Computed values

In6PSb5 (C2, #5) / r2SCAN / shortest interatomic distance d_min 2.594 Å
LaIr2O6 (P-31m) / r2SCAN / cell length a 5.264 Å / cell parameter along the c axis 5.112 Å
L12 Pt3Ag, Re_{Ag} defect, 1 in every 8 substituted / PBEsol / energy of substitution -0.76 eV
Ag2ZnAsSe3S (P1) / PET-MAD-S 1.6 (machine-learned potential) / v_t (polycrystal) 1.356 km/s / Debye temperature derived from elastic moduli 157.0 K
Bi3SbO6 (Pc) / HSE06 / calculated bandgap energy 2.82 eV
Zr4CuC2N (R-3m, #166), (11-20) surface, 6.6 Å slab / MACE-MPA-0 (machine-learned potential) / surface energy σ 2.24 J/m2
IrCo, (010)-oriented film, ~8 Å thick ({0001} of the parent hexagonal lattice), outermost Co replaced by Ru / HSE06 (remark: doubtful) / magnetic moment per atom 0.58 μ_B/atom
Cu2GeO3 (Cc, #9) / WC / calculated bandgap energy 0.18 eV
SrIrZnSn (R3m), (11-20) surface, 4.4 Å film / r2SCAN / electron work function 3.23 eV
Ir3Rh (I4/mmm, #139), (100) surface, 5.7 Å slab / PBEsol / electron work function 5.42 eV
ScBr2I (C2/m, #12), 2D sheet, 2-layer / r²SCAN+D3(BJ) / cleavage energy E_cl 0.20 J/m2
Na2PtTe2 (Cmc2_1, #36) / HSE06 / calculated largest energy gap near the Fermi level 1.423 eV / calculated highest occupied to lowest unoccupied eigenvalue gap 1.423 eV
MoPtPdNi (P4mm, #99), (110) surface, 5.7 Å slab / r²SCAN+rVV10 / electron work function 4.97 eV
Ta2Nb4CN5 (Pmm2, #25), Hf_{Ta} defect (next to 6 N), 1 in every 8 substituted / r2SCAN / average DOS within approximately ±0.4 eV of the Fermi level 0.338 states/eV per atom
CsRb3Mg4P4 (I4mm, #107) / LDA (remark: doubtful: it includes the strain energy of another functional's geometry) / ΔE_f -0.68 eV/atom
Au2Cu3Zn3 (Pmmm), Cd substituting for Cu (next to 4 Au, 4 Cu and 4 Zn), 1 in 12 / PBEsol (remark: doubtful) / average DOS within approximately ±0.4 eV of the Fermi level 0.267 states/eV per atom